First-principles data

PW91 run on ordered Ga₀.₂₅Al₀.₇₅N in P4̄3m finished: harmonic average of the effective mass of holes over crystal directions = 0.625 m0
PBEsol run on vacancy-ordered double perovskite K₂TiCl₆, ε_[110] = +0.8%, uniaxial (remark: doubtful) finished: harmonic average of the effective mass of holes over crystal directions = 1.375 m0
PBE run on Sc2SnHfO6 in R-3, at 3 GPa finished: harmonic average of the effective mass of holes over crystal directions = 1.700 m0
PBEsol run on Ga₆PAs₅ in P3m1 finished: harmonic average of the effective mass of holes over crystal directions = 0.092 m0
LDA run on GeSi3O8 in C2, -1.6% uniaxial strain along [100] finished: harmonic average of the effective mass of holes over crystal directions = 2.442 m0
PBE run on InAl₅P₆ in Cm finished: harmonic average of the effective mass of holes over crystal directions = 0.412 m0
PBE run on ZrO₂ in Pca2₁, (100) in-plane biaxial strain of -1.2% finished: harmonic average of the effective mass of holes over crystal directions = 2.061 m0, energy difference ΔE with respect to the unstrained lattice = 4.341 meV atom⁻¹, average in-plane stress (σ_xx + σ_yy)/2 (tensile > 0) = -4.875 GPa
PBE run on CsTlTiF₆ in P3m1, ε_[112̄0] = -1%, uniaxial (remark: doubtful) finished: harmonic average of the effective mass of holes over crystal directions = 2.682 m0
PBE run on YTaO₄ in P2₁ finished: harmonic average of the effective mass of holes over crystal directions = 1.797 m0
PBE run on Mg3Y2As4 in P-43m, -0.75% biaxial strain in the (001) plane finished: harmonic average of the effective mass of holes over crystal directions = 0.478 m0, energy difference ΔE with respect to the unstrained lattice = 0.863 meV atom⁻¹, average in-plane stress (σ_xx + σ_yy)/2 (tensile > 0) = -0.616 GPa
revTPSS run on ordered W₀.₅Mo₀.₅Te₂, two-dimensional structure, in-plane ε_xx = ε_yy = -1.2% finished: harmonic average of the effective mass of holes over crystal directions = 0.575 m0
mBJ run on LuNbO4 in P-4m2, at 8 GPa (remark: doubtful) finished: harmonic average of the effective mass of holes over crystal directions = 2.070 m0
PBE run on Cd₆TeS₃Se₂ in Cm (remark: doubtful) finished: harmonic average of the effective mass of holes over crystal directions = 0.253 m0
optB88-vdW run on Cs₂Pb₂Cl₃Br₃ in P4̄m2 finished: harmonic average of the effective mass of holes over crystal directions = 0.158 m0
LDA run on Sc₂Al₃BN₆ in Cm finished: harmonic average of the effective mass of holes over crystal directions = 3.625 m0
PBE run on palmierite-type Sr₃P₂O₈, (0001) in-plane biaxial strain of +1.6% finished: harmonic average of the effective mass of holes over crystal directions = 2.010 m0, energy difference ΔE with respect to the unstrained lattice = 3.801 meV atom⁻¹, average in-plane stress (σ_xx + σ_yy)/2 (tensile > 0) = 2.962 GPa
PBEsol run on Sr₂HfZrO₆ in I4/m, (001) in-plane biaxial strain of +1.6% (remark: doubtful) finished: harmonic average of the effective mass of holes over crystal directions = 2.086 m0
PBEsol run on Cd3HgS4 in P3m1, -1% uniaxial strain along [11-20] finished: harmonic average of the effective mass of holes over crystal directions = 0.211 m0, energy difference ΔE with respect to the unstrained lattice = 0.443 meV atom⁻¹, axial stress under uniaxial loading (tensile positive) = -0.486 GPa
GFN1-xTB (tight binding) run on GeSi₂N₄ in Pm, (001) in-plane biaxial strain of -2% finished: harmonic average of the effective mass of holes over crystal directions = 1.998 m0, energy difference ΔE with respect to the unstrained lattice = 9.265 meV atom⁻¹, average in-plane stress (σ_xx + σ_yy)/2 (tensile > 0) = -6.372 GPa
PBEsol run on PbTa2O6 in Pnma (remark: doubtful) finished: harmonic average of the effective mass of holes over crystal directions = 0.938 m0
PBEsol run on ScInGa2O6 in R3, at 12 GPa (remark: doubtful) finished: harmonic average of the effective mass of holes over crystal directions = 2.843 m0
PBEsol run on Cu₂GaAlO₄ in P3̄m1, ε_[112̄0] = -1%, uniaxial (remark: doubtful) finished: harmonic average of the effective mass of holes over crystal directions = 2.421 m0
LDA run on ordered InSe₀.₅S₀.₅, two-dimensional structure (remark: doubtful) finished: harmonic average of the effective mass of holes over crystal directions = 4.015 m0
PBE run on ordered Mg₀.₄Zn₀.₆O in R3̄m, under 3 GPa pressure finished: harmonic average of the effective mass of holes over crystal directions = 1.208 m0
r²SCAN run on BaMgTe₂O₇ in Ama2 (remark: doubtful) finished: harmonic average of the effective mass of holes over crystal directions = 1.784 m0
rSCAN run on ordered W₀.₂₅Mo₀.₇₅S₂ in P6̄m2 finished: harmonic average of the effective mass of holes over crystal directions = 0.670 m0
PBEsol run on paraelectric hexagonal YGaO₃ finished: harmonic average of the effective mass of holes over crystal directions = 1.128 m0, G_H = 76.27 GPa, Young's modulus (Voigt–Reuss–Hill average) = 200.8 GPa, C11 = 266.1 GPa, C12 = 130.4 GPa
PBEsol run on Ag₂TaNbO₆ in R3 finished: harmonic average of the effective mass of holes over crystal directions = 1.765 m0
PBEsol run on Li₂GaAlO₄ in C2/m, (010) in-plane biaxial strain of +3%, no out-of-plane cell relaxation finished: harmonic average of the effective mass of holes over crystal directions = 1.148 m0, energy difference ΔE with respect to the unstrained lattice = 14.01 meV atom⁻¹, average in-plane stress (σ_xx + σ_yy)/2 (tensile > 0) = 8.768 GPa
GFN1-xTB (tight binding) run on SnSi₅Ge₆ in C2, ε_[010] = +3%, uniaxial finished: harmonic average of the effective mass of holes over crystal directions = 0.164 m0, energy difference ΔE with respect to the unstrained lattice = 4.884 meV atom⁻¹, axial stress under uniaxial loading (tensile positive) = 2.264 GPa
LDA run on ordered In₀.₅Ga₀.₅S in P3̄m1 finished: harmonic average of the effective mass of holes over crystal directions = 0.269 m0
r²SCAN run on Mg5S4Se in Imm2 finished: harmonic average of the effective mass of holes over crystal directions = 0.843 m0